Within DFT-PBEsol, InAgAu$_2$ in No. 25 (strained +3.6% in shear between [001] and [100]) is found to have a N(E) within ~0.2 eV of E$_F$ of 0.260 states/eV per atom, a mean Fermi speed of 11.41 10⁵ m/s, an energy relative to the unstrained structure of 2.656 meV per atom and a shear component of the stress tensor of 1.477 GPa.
ZrHf$_2$WS$_5$Se$_3$ in No. 6 was studied in r2SCAN+D3(BJ), where its computed bandgap equals 0.00 eV.
Ga$_3$SbSeTe$_5$ in No. 8 was studied in PET-OMat-S (machine-learned potential) (remark: without LO-TO splitting), where its maximum zone-center phonon frequency (no LO-TO splitting) equals 207 cm^-1.
antiperovskite ZnCNi$_3$ ((001) plane strained biaxially by +3%) was studied in MACE-MPA-0 (machine-learned potential), where its cell volume per atom equals 11.0 A^3/atom.
WReS4 in P-3m1 was studied in PBE+D3(BJ) (remark: doubtful), where its N(E) within ~0.4 eV of E$_F$ equals 0.448 states/eV per atom.
Within PET-OMAD-S+D3(BJ) (machine-learned potential), ordered In$_{0.5}$Ga$_{0.5}$Te in No. 160 is found to have a bulk modulus of 31 GPa.
B2 AuCd in Pm-3m (+1.6% biaxial strain in the (001) plane) was studied in DFT-PBEsol (remark: without LO-TO splitting), where its maximum zone-center phonon frequency (no LO-TO splitting) equals 126 cm^-1.
AlMn$_3$C in No. 221 was studied in r2SCAN+rVV10 (remark: doubtful), where its cell volume per atom equals 12.4 A^3/atom.
HfZrTa2W2 in Pmma was studied in DFT-r2SCAN (remark: doubtful: it includes the strain energy of another functional's geometry), where its ΔH$_f$ equals -0.05 eV/atom.
Within DFT-PBEsol, Cu2CdSnTe2S2 in Fmm2 (+1% biaxial strain in the (001) plane) is found to have a maximum first-shell Sn–neighbour separation r$_{max}$ of 2.749 Å and a strain perpendicular to the (001) plane of -1.284 %.
AlCuHf$_2$ in No. 156 was studied in DFT-PBEsol, where its cell volume per atom equals 18.1 A^3/atom.
As measured, WS2 (P63/mmc) has a band gap of 1.35 eV (2H, single crystal, 300 K, indirect, optical absorption). Within DFT-HSE06, 2H-WS$_2$ in No. 194 is found to have a computed bandgap of 1.58 eV.
Within DFT-PBEsol, V$_3$Zr$_3$C$_4$ in No. 156 (remark: doubtful) is found to have a N(E) within ~0.2 eV of E$_F$ of 0.481 states/eV per atom.
NiCoSi$_4$ in No. 166 ((0001) plane strained biaxially by -0.8%) was studied in DFT-PBEsol, where its lattice parameter a equals 3.739 Å, its lattice parameter c equals 37.24 Å, its density ρ equals 5.081 g/cc, its ⟨d$_{NN}$⟩ equals 2.275 Å, its shortest Co nearest-neighbour distance equals 2.248 Å and its maximum first-shell Co–neighbour separation r$_{max}$ equals 2.309 Å.
Within DFT-r2SCAN, KCdNiF6 in Imma is found to have a computed E$_{CBM}$ − E$_{VBM}$ over the mesh k-points only (may exceed the true E$_g$, taken as 0 if below 0.1 eV) of 1.41 eV.
In$_8$P$_3$As$_2$Sb$_3$ in No. 6 ((100) plane strained biaxially by -1.5%) was studied in DFT-PBEsol, where its energy relative to the unstrained structure equals 4.622 meV per atom and its avg. in-plane stress (+ = tension) equals -1.699 GPa.